evGW0@r²SCAN gives Ca₃Nb₂O₈ [#166] a calculated band gap of 6.04 eV. HISS gives WReS3Te [P3m1] a DOS near E_F (about ±0.2 eV) of 0.342 states/eV per atom. HSE06 gives Sc₂HfRu₃Si₃ [#38] a calculated band gap of 0.00 eV. PET-OMAD-S (machine-learned potential) gives Li₆YLuBi₄ [#12] (remark: without LO-TO splitting) an ω_max(Γ) of 375 cm^-1. r2SCAN predicts that IrCu₂ [#12] (remark: without LO-TO splitting) has an ω_max(Γ) of 246 cm^-1. r2SCAN predicts that W4Rh [I4/m] has a V/N of 15.6 Å3/atom. r²SCAN+D3(BJ) gives ZrMo₂S₈ [#12] a DOS near E_F (about ±0.4 eV) of 0.175 states/eV per atom. PBEsol gives NbAg2Au2 [Cm] a bulk elastic modulus of 164 GPa. r2SCAN gives CrAs₂ [#187] a V/N of 17.1 Å3/atom. BEEF-vdW predicts that Zr2VC [P-6m2] (on the lattice of Zr2TiC) has a calculated band gap of 0.00 eV. LDA gives Y2SiSe [P4/mmm] (on the lattice of Sc2SiSe) a DOS near E_F (about ±0.2 eV) of 0.234 states/eV per atom and a ⟨v_F⟩ of 5.702 10⁵ m/s. r²SCAN+D3(BJ) gives ordered Sn₀.₂₅Si₀.₂₅Ge₀.₅SSe [#12] a bulk elastic modulus of 39 GPa. SCAN predicts that RuPdSi₂ [#225] (lattice fixed to that of RuPdGa₂) has a DOS near E_F (about ±0.2 eV) of 0.879 states/eV per atom and a ⟨v_F⟩ of 3.962 10⁵ m/s. PBEsol gives CuGa₅O₈ [#216] a bulk elastic modulus of 179 GPa. r2SCAN predicts that CaInCl3 [Cmcm] (remark: without LO-TO splitting) has an ω_max(Γ) of 251 cm^-1. r²SCAN+D3(BJ) gives Ag₆N₂O₆SeS [#146] a calculated smallest direct gap of 1.355 eV. LDA gives CuWS4 [P2/c] a DOS near E_F (about ±0.4 eV) of 0.521 states/eV per atom. r²SCAN+D4 predicts that Cs2SeI4 [I4/mmm] (+1.5% biaxial strain in the (001) plane) has a V/N of 52.2 Å3/atom. HSE06 predicts that Mn₄Rh₄Bi₃Sb [#215] has a calculated band gap of 0.00 eV. PET-MAD-S 1.6 (machine-learned potential) gives CdZn₂S₃ [#119] a V/N of 21.4 Å3/atom. PBEsol predicts that PtAu₅ [#65] ((100) in-plane biaxial strain of -3.6%) (remark: without LO-TO splitting) has an ω_max(Γ) of 180 cm^-1. PET-OMAD-S (machine-learned potential) gives La₂ScSi₂ [#71] a ΔE_f of -0.65 eV per atom. HSE06+D3(BJ) gives InGa₅Te₃Se₃ [#8] (uniaxial strain ∥ [010]: +1%) a V/N of 26.9 Å3/atom. r2SCAN gives TiRuRh₂ [#123] (lattice fixed to that of TiRuNi₂) a phonon contribution to the basal-plane electrical resistivity at 300 K of 12.74 micro-ohm cm, a phonon resistivity ρ_ph parallel to c at T = 300 K of 11.04 micro-ohm cm, an electron-phonon interaction constant lambda of 0.661 and an electronic mean free path ℓ at 300 K of 5.749 nm.